First-principles data

Sc3Ir2CoSn3 [P-62m, hexagonal], neutral Sn antisite on the Ir site, 27-atom cell
functional: PBEsol+DMFT
largest lasting moment of a d shell in the paramagnet: 0.275 μB
largest instantaneous moment of a d shell: 1.362 μB

D022 NbAl3, Bi on the Nb site, 1 in 9
functional: PBEsol+DMFT
largest lasting moment of a d shell in the paramagnet: 0.081 μB
largest instantaneous moment of a d shell: 1.726 μB

Nb2Te [P4/nmm, tetragonal], sheet, 1 layer
functional: PBEsol+DMFT
largest lasting moment of a d shell in the paramagnet: 0.176 μB
largest instantaneous moment of a d shell: 1.757 μB
mass enhancement of the quasiparticles: 1.115

CoAs2O6(10-11) [P-31m, trigonal], 9.1 Å film
functional: PBEsol+DMFT
remark: not the ground state
largest lasting moment of a d shell in the paramagnet: 2.941 μB
largest instantaneous moment of a d shell: 2.954 μB

Mn6Ge2P [P-62m, hexagonal]
functional: PBEsol+DMFT
largest lasting moment of a d shell in the paramagnet: 2.591 μB
largest instantaneous moment of a d shell: 2.979 μB

LiMgPdSn-type TiFeCoSn(110), 4.2 Å film
functional: PBEsol+DMFT
largest lasting moment of a d shell in the paramagnet: 1.104 μB
largest instantaneous moment of a d shell: 2.052 μB
mass enhancement of the quasiparticles: 1.988

La2Pd2Cu(100) [Immm, orthorhombic], 9.1 Å film
functional: PBEsol+DMFT
largest lasting moment of a d shell in the paramagnet: 0.006 μB
largest instantaneous moment of a d shell: 0.738 μB
mass enhancement of the quasiparticles: 1.005

MoNi14Ga [P4/mmm]
functional: PBEsol+DMFT
largest lasting moment of a d shell in the paramagnet: 0.409 μB
largest instantaneous moment of a d shell: 1.784 μB

LiFeAl2O6 [C2/m, monoclinic], Mn on the Fe site, 1 in 5
functional: PBEsol+DMFT
remark: not the ground state
largest lasting moment of a d shell in the paramagnet: 2.925 μB
largest instantaneous moment of a d shell: 3.179 μB

K3NiO2 [P41212], Ag substituting for Ni, 1 in 4
functional: PBEsol+DMFT
largest lasting moment of a d shell in the paramagnet: 1.043 μB
largest instantaneous moment of a d shell: 1.192 μB

CuAl2-type FeGe2, Mn on the Fe site, 1 in 8
functional: PBEsol+DMFT
largest lasting moment of a d shell in the paramagnet: 1.611 μB
largest instantaneous moment of a d shell: 2.409 μB

ScFeAl [Amm2]
functional: PBEsol+DMFT
largest lasting moment of a d shell in the paramagnet: 1.316 μB
largest instantaneous moment of a d shell: 2.165 μB

Cr6AlP [Pm-3, cubic]
functional: PBEsol+DMFT
largest lasting moment of a d shell in the paramagnet: 0.156 μB
largest instantaneous moment of a d shell: 1.937 μB

MnNb2S4Se2 [P3m1, trigonal], Ti on the Nb site (site 2 of 2), 1 in 8
functional: PBEsol+DMFT
remark: not the ground state
largest lasting moment of a d shell in the paramagnet: 2.870 μB
largest instantaneous moment of a d shell: 3.180 μB

Sc2Ru3Co [R-3m, rhombohedral], Ni on the Co site, 1 in 4
functional: PBEsol+DMFT
largest lasting moment of a d shell in the paramagnet: 0.378 μB
largest instantaneous moment of a d shell: 1.533 μB

Y2CoZn [Fm-3m, cubic], neutral Y vacancy, 32-atom cell
functional: PBEsol+DMFT
largest lasting moment of a d shell in the paramagnet: 0.614 μB
largest instantaneous moment of a d shell: 1.560 μB